Simulation summary

V_Ge^{0} in CoAl6Ge2 (space group P31m) (27 atoms per supercell) was studied in DFT (PBEsol), where its density of states within about 0.4 eV of the Fermi level equals 0.328 states/eV per atom. Within DFT (LDA), a 2D sheet of β-copper(I) iodide (space group P-3m1) (number of layers: 1) is found to have an electron affinity of 3.10 eV. Experimentally, CuI (F-43m) has an electron affinity of 3 eV. ordered Ba0.75Sr0.25PtTe (space group C2/m) was studied in DFT (PBEsol), where its formation energy equals -1.11 eV per atom. Within hybrid DFT (HSE06), a (11-20) slab of Ir2Cu3Al3 (space group P3m1) (6.2 Å thick) is found to have a density of states within about 0.2 eV of the Fermi level of 0.338 states/eV per atom.